Simulation summary

Rh3Sn2Ge (rhodium tin germanide) (Cmcm) was studied in DFT-r2SCAN, where its enthalpy of formation equals -0.52 eV per atom.
BaCuCrSe3 (P21/m) was studied in DFT-r2SCAN, where its enthalpy of formation equals -1.19 eV per atom.
Within r2SCAN+rVV10, CdBrF (P21/m) is found to have an enthalpy of formation of -1.72 eV per atom.
Sm3GaO6 (samarium gallium oxide) (Cmc21) was studied in DFT-r2SCAN, where its enthalpy of formation equals -3.37 eV per atom.